DFT results

According to r2SCAN+rVV10, cubic perovskite caesium magnesium chloride (anion: Cl) has a ΔE_rxn for hydrolytic decomposition yielding HCl of 0.25 eV per H₂O.

At the r2SCAN+rVV10 level, LiPbCl3 (R3c) (anion: Cl) shows a ΔE_rxn for hydrolytic decomposition yielding HCl of 0.60 eV per H₂O.

At the r2SCAN+rVV10 level, α-cuprous tetrachloroaluminate (anion: Cl) shows a ΔE_rxn for hydrolytic decomposition yielding HCl of -0.49 eV per H₂O.